Simulation summary

PBE run on SiSn in Pmm2, As substituting for Sn (site 3 of 4), 12.5% As finished: lattice constant a = 4.256 Å, lattice constant b = 4.287 Å, lattice parameter c = 11.97 Å, average of the 4 shortest interatomic distances from the doping site = 2.611 Å, ΔV/V (per-atom volumes) = -2.005 %